Computed values

1. cubic Cu (copper) in No. 225, randomly placed Nb atoms on Cu sites, N$_{defects}$/N$_{sites}$ = 2.9/100: PBEsol typical d$_{NN}$(Nb–Nb) 3.97 Å, typical interatomic distance from niobium to the closest copper atom 2.57 Å, typical d$_{NN}$(Cu–Cu) 2.49 Å